Simulation summary

Formula & Case & Theory & Mean distance from C to 3 N neighbours (for the defect's C) [Å] & Net spin moment [μB] \\
\hline
beta-Si3N4 & vacancy-C pair (V_N–C_Si), charge state +3, Cs symmetry & r2SCAN meta-GGA & 1.393 & 0 \\